## MnCo$_{7}$ (space group #187)
MEAM (force field) results
shear modulus (Hill average): 77.81 GPa
Young's modulus (Hill average): 205.7 GPa
elastic constant C11: 306.7 GPa
elastic constant C12: 144.8 GPa
elastic constant C13: 128.1 GPa
elastic constant C33: 318.9 GPa

## 9R-BaGeO$_{3}$
LDA results
mean electron effective mass: 0.34 m_e

## AlSiO$_{3}$ (space group #162), uniaxial [1-100] strain of -1%
HSE06 results
volume: 10.7 Å³/atom

## CdSnSeTe (space group #38)
rVV10 results
volume: 29.6 Å³/atom